First-principles data

HfZrO4 (space group Pc), vacancy of O next to interstitial H, polar orthorhombic phase, Hf and Zr in alternate (001) planes, charge -3, at a 3-fold site of O, C1 symmetry, local vibrational mode: the 3rd highest of 3; r2SCAN (remark: may lie within the host's longitudinal optical band); fractional contribution of the defect's hydrogen atom to the kinetic energy of the mode: 0.87
bare Cu(111), bis(ethylcyclopentadienyl)ruthenium adsorbed on a full inhibitor layer of diethyl sulfide (bound by Et2S → C4H9S* + ½ H2; 2.7 per nm²), less one molecule per cell,, 1.48 nm² cell; rev-vdW-DF2//r2SCAN+rVV10 (remark: not checked against measurements); molecular adsorption energy (negative if bound): -0.84 eV